Calculated properties

O_i in a-In-Ga-Zn-O (In:Ga:Zn = 5:1:6) (at a site where it rests at charge 0 as a peroxide ion, with O bonded to Zn at 2.00 Å, In at 2.18 Å, and O bonded to Zn at 2.05 Å, In at 2.20 Å, In at 2.34 Å) was studied in r2SCAN (remark: a learned potential made the glass; not checked against measurements, and a related check on crystals missed; a single hole may be bound too weakly; one site in one model; includes a lasting rearrangement of the glass), where its (−1/0) level's depth below the conduction band minimum equals 0.57 eV, its (−2/−1) level's depth below the conduction band minimum equals 0.90 eV, its (−1/0) level relative to the valence band maximum equals 0.56 eV and its (−2/−1) level relative to the valence band maximum equals 0.23 eV.

adsorption system of HfI4 on hydroxylated ZrO2(-111) (monoclinic phase), 4.5 bridging OH nm^-2 (non-dissociative adsorption, θ = 0.75 nm⁻²) was studied in r2SCAN+rVV10 (remark: a bond of the surface opens), where its Bader charge on the adsorbate (net, positive for electron loss) equals -0.06 e and its adsorption-induced vacuum level shift equals 1.41 eV.

Within r2SCAN+rVV10, TiCl4 adsorbed on the clean C54 TiSi2(001) surface (coverage 0.64 per nm², reacted: split into TiCl3 (on Si and Ti) and Cl (on Ti), 1 Ti-Cl bond opened) (remark: the thin slab distorts; the surface is metastable, as it has a lower form) is found to have a nonlocal dispersion component of E_ads of -0.57 eV.

H in an interstitial position neighboring B on the Ga site in wurtzite GaN (P6_3mc) (charge +1, Cs symmetry, local vibrational mode: the highest of 13, mainly a stretch of N-H) was studied in RPBE at r2SCAN's lattice, where its harmonic vibrational frequency equals 3452 cm-1.

Within LDA, rutile TiO2 with 2 Al for Ti and 1 O vacancy in 8 formula units (lowest arrangement found, (110) film clamped to the lattice of RuO2, space group Cm, the ideal rutile cell's axes a ≤ b) (remark: not checked against measurements) is found to have a unit cell parameter a of 4.430 angstrom, a cell parameter along the b axis of 4.430 angstrom, a cell length c of 3.078 angstrom, a cell volume per formula unit of 30.19 Å³ and a maximum deviation of the cell angles from 90° of 1.7 degrees.

An ordered monolayer of the thiol C12H26S (R-SH → RS* + H*, R = dodecyl, H* on a surface anion) on clean monoclinic WO3(001) (2-molecule cell, 3.69 molecules/nm²) was studied in optB88-vdW on rev-vdW-DF2 geometries (remark: this kind of calculation missed its lab check; such changes were mostly too negative; protons moved, so the layer isn't quite the equation's product), where its change in work function after coating, taken as the vacuum-level step with band bending neglected equals -1.84 eV.

adsorbed CHCHCCHCO on Cu(111) was studied in rev-vdW-DF2 (remark: this method missed its lab check), where its ΔE_f (vs. CH4(g), H2O(g), H2(g)) equals 7.97 eV.

the gas-phase reaction Ta(iBu)F4 → TaHF4 + Me2C=CH2 was studied in transition-state theory on CCSD(T)//PBE0-D3(BJ) (remark: not checked against measurements; the saddle lies below the separated products), where its log10 k_uni (s⁻¹) in the high-pressure limit at 200 °C equals -0.7, its log10 k_uni (s⁻¹) in the high-pressure limit at 300 °C equals 1.6 and its log10 k_uni (s⁻¹) in the high-pressure limit at 400 °C equals 3.3.